Computed values

KInSiGeO6 in C2 by r²SCAN → mean interatomic distance between germanium and its 4 nearest neighbouring atoms 1.754 Å, mean interatomic distance between silicon and its 4 nearest neighbouring atoms 1.641 Å
GeO₂ in C2/c by r²SCAN → mean interatomic distance between germanium and its 4 nearest neighbouring atoms 1.740 Å
Si3GeS6Se2 in P1 by r2SCAN+D3(BJ) → mean interatomic distance between germanium and its 4 nearest neighbouring atoms 2.255 Å
Sr2Ni4Si3Ge in Amm2 by r²SCAN → mean interatomic distance between germanium and its 4 nearest neighbouring atoms 2.369 Å
Ba4SiGeO8 in Pmn21 by HSE → mean interatomic distance between germanium and its 4 nearest neighbouring atoms 1.752 Å
ordered YCoSi₀.₅Ge₀.₅ in Imma by r²SCAN → mean interatomic distance between germanium and its 4 nearest neighbouring atoms 2.415 Å
ordered CdSi₀.₅Ge₀.₅P₀.₅Sb₀.₅As in P1 by r²SCAN → mean interatomic distance between germanium and its 4 nearest neighbouring atoms 2.475 Å
ordered Si₀.₂₅Ge₀.₇₅ in Imm2 by r²SCAN → mean interatomic distance between germanium and its 4 nearest neighbouring atoms 2.436 Å
ordered Cu₂Si₀.₅Ge₀.₅Se₃ in Cm by r²SCAN → mean interatomic distance between germanium and its 4 nearest neighbouring atoms 2.452 Å, mean interatomic distance between silicon and its 4 nearest neighbouring atoms 2.333 Å
ordered Sn₀.₄Ge₀.₆ in C2/m by r²SCAN → mean interatomic distance between germanium and its 4 nearest neighbouring atoms 2.559 Å
ordered Si₀.₇₅Ge₀.₂₅S₂ in P1 by r2SCAN+D3(BJ) → mean interatomic distance between germanium and its 4 nearest neighbouring atoms 2.222 Å
SnSi4GeC4 in Cm by r²SCAN → mean interatomic distance between germanium and its 4 nearest neighbouring atoms 2.310 Å, mean interatomic distance between carbon and its 4 nearest neighbouring atoms 1.989 Å
GeSSe in P2₁/c by r2SCAN+D3(BJ) → mean interatomic distance between germanium and its 4 nearest neighbouring atoms 2.297 Å